Computed values

Formula; Space group; Functional; Remark; Electron effective mass [m_e]
Pb3Mg2S3Se2; R3m; OFR2; -; 0.30
BaSrCa2O2Te2; P3m1; LDA; -; 0.34
Ba3TiZr2O9; P-3m1; HSE06; -; 0.60
K3RbSnGeAs4; P1; LDA; -; 0.14
TiSi3C4; Amm2; LDA; doubtful; 0.54
CsRbPb2I6; Pmn21; PBEsol; -; 0.48
K2Li2TiSe4; C222; LDA; doubtful; 1.31
NaLi3Be2S4; Cm; optB88-vdW; doubtful; 0.77
CsLiSnBr6; P312; r²SCAN+D3(BJ); -; 0.94
Cs3Bi3Te2SSe3; Cm; PBEsol; -; 0.17
RbCd2BO3BrCl; R3; r²SCAN+D3(BJ); -; 0.50
CdZn4SSe4; R3m; LDA; -; 0.08
LiHgBiF6; P3; r2SCAN; -; 1.73
aluminum vanadate; C2/m; WC; doubtful; 2.05
RbNa2SbO4; I-42m; r²SCAN+D3(BJ); -; 0.46
ScTl2InCl6; R3; PBEsol; -; 1.30
BaRhO6I; P312; PBEsol; doubtful; 1.24
CaZnOTe; P63mc; MS0; -; 0.24
CsCdBiCl6; P312; r2SCAN; -; 1.28
LiCuInAlS4; I-4; r²SCAN+SOC; -; 0.29
RbIF2; P63/mmc; PBEsol+D3(BJ); -; 0.83
Ag2MgGeSe2Te2; C2; HSE06; -; 0.13
Rb2OsO2F4; C2/m; r2SCAN; doubtful; 4.59
CaMg5Se6; C2/m; PBEsol; -; 0.34
CaAs2S4; R-3m; rev-vdW-DF2; -; 0.26
AgCuF6; P312; HSE06; -; 1.52
HgAlAsSe; R3m; PBEsol+D3(BJ); -; 0.04
Mg4TaVAs6; Cm; LDA; doubtful: the gap is so narrow that the bands may be inverted; 0.78
ScAgSe2; P-421m; LDA; -; 0.73
Li2MgZnN2; R3m; r2SCAN; -; 0.22
AuH4WNS4; I-4; HSE06+D3(BJ); -; 2.58
Ge3N2O3; Cmcm; r2SCAN; -; 0.23